Computed values

1. Ca2RhIn3 [R-3m, rhombohedral], zirconium incorporated on the calcium sublattice, 1 in every 8 substituted: DFT (r2SCAN) lattice constant a 5.883 Å, lattice constant c 13.74 Å, mean distance from the doped site to its 16 nearest neighbours 3.375 Å, change in volume per atom -1.656 %
2. MgSc2Ir [P4/mmm, tetragonal]: rev-vdW-DF2 (remark: doubtful: it includes the strain energy of another functional's geometry) formation energy -0.56 eV per atom
3. CaCuSn [P31m]: DFT (r2SCAN) lattice constant a 7.415 Å, lattice constant c 4.098 Å
4. calcium hydride iodide [P4/nmm, tetragonal], nanosheet, 1 monolayer: TASK electron affinity 1.73 eV
5. TaNbPd [P4/nmm, tetragonal], neutral niobium vacancy defect, calculated in a cell of 24 atoms: r²SCAN+SOC density of states within about 0.4 eV of the Fermi level 0.733 states/eV per atom
6. Au4InSb3 [Cmmm, orthorhombic]: DFT (r2SCAN) volume 23.0 Å³ per atom
7. Cs2NaTiF6 [Fm-3m, cubic], neutral cesium vacancy defect, calculated in a cell of 30 atoms: DFT (PBEsol) mean outward shift of the defect site's first shell of neighbours 0.047 Å, largest shift of a host atom 0.160 Å
8. La6NiSn2 [Fm-3m]: DFT (PBEsol) density of states within about 0.4 eV of the Fermi level 0.997 states/eV per atom
9. AcOH [R-3m, rhombohedral], phosphorus incorporated on the oxygen sublattice, 1 in every 8 substituted: TM (remark: doubtful: differences from other cells or methods may come from unequal k-meshes, smearings or other settings) largest spin moment on one atom 0.291 μB
10. BaSrCdAs2 [Cmc21, orthorhombic], (110) surface plane, 8.7 Å thick layer: DFT (r2SCAN) ionization energy 2.93 eV
11. L12 Pt3Sn [Pm-3m, cubic], copper incorporated on the tin sublattice, dopant: Cu, 12.5%: DFT (r2SCAN) density of states within about 0.4 eV of the Fermi level 0.487 states/eV per atom
12. CsRbPb2Br6 [P4/mmm]: WC calculated band gap 1.56 eV
13. In8N5As3 [P3m1], neutral N vacancy (site 1 of 5), 48-atom cell, from the pure elements: DFT (PBEsol) formation energy 0.00 eV
14. Pt3In2 [P63/mmc, hexagonal], tantalum incorporated on the indium sublattice (site 2 of 3), 1 in every 16 substituted: SG4 density of states within about 0.4 eV of the Fermi level 0.286 states/eV per atom
15. Mn2CoB2 [Cmmm], Ni substituting for Co, 1 in 6: hybrid DFT (HSE06) substitution energy -0.31 eV
16. La3CuO6, (110) thin film, thickness: approx. 10 Å, indexing: ordered cell, substitution: Se for outermost O: HSEsol calculated smallest direct gap 1.183 eV
17. YbAgGe [P-62m, hexagonal]: MACE-MPA-0 (machine-learned potential) formation energy -0.51 eV per atom
18. PdTa2S4Te2 [C2/m, monoclinic]: r²SCAN+D3(BJ) density 7.187 g/cm³, mean distance to the nearest neighbour 2.465 Å, lattice constant a 12.90 Å, lattice constant b 3.326 Å, lattice constant c 10.07 Å, β of the conventional cell 114.4 °
19. ZrCoSiGe [R3m], As substituting for Si, 12.5% As: DFT (PBEsol) density of states within about 0.4 eV of the Fermi level 0.550 states/eV per atom
20. ZrAl17B36 [R-3m, rhombohedral]: DFT (r2SCAN) density of states within about 0.4 eV of the Fermi level 0.104 states/eV per atom
21. Hf2MoPt [P4/mmm, tetragonal], neutral platinum-on-hafnium antisite defect, 32-atom supercell, referenced to the pure elements: DFT (r2SCAN) formation energy 0.84 eV
22. Au3In, (001) thin film, thickness ≈ 10 Å, Sb substituted for the outermost In: hybrid DFT (HSE06) work function 4.58 eV
23. 1T-palladium diselenide, nanosheet, 3-layer slab: HSEsol density of states within about 0.2 eV of the Fermi level 0.262 states/eV per atom
24. Pt2PdSi4 [R-3m, rhombohedral]: HSE12s density of states within about 0.4 eV of the Fermi level 0.254 states/eV per atom
25. GaAl2AsSb2 [I-4m2]: optB88-vdW calculated widest gap near the Fermi level 0.402 eV, calculated gap between filled and empty levels 0.402 eV
26. alpha-tin, substitutional lutetium impurity, dopant: Lu, 6.25%: SCAN density of states within about 0.4 eV of the Fermi level 0.341 states/eV per atom
27. TiAl5 [Cmmm, orthorhombic]: PBEsol+DMFT largest lasting moment of a d shell in the paramagnet 0.192 μB, largest instantaneous moment of a d shell 1.675 μB, mass enhancement of the quasiparticles 1.087
28. SrCa2As2 [P-3m1], Lu substituting for Ca, 1 in 12: hybrid DFT (HSE06) calculated widest gap near the Fermi level 2.183 eV, calculated gap between filled and empty levels 0.000 eV
29. ZrPtS3Te [P3m1]: hybrid DFT (HSE06) calculated widest gap near the Fermi level 0.538 eV, calculated gap between filled and empty levels 0.538 eV
30. NbRuNiAl [F-43m]: PET-OMat-S (machine-learned potential) volume 14.3 Å³ per atom
31. BaCaAg2Zn2 [P-3m1]: DFT-LDA calculated band gap 0.00 eV
32. ZrPtSi [P63mc, hexagonal], neutral silicon vacancy defect, 36-atom supercell, referenced to the pure elements: hybrid DFT (HSE06) (remark: doubtful: it includes the strain energy of another functional's geometry) formation energy 3.23 eV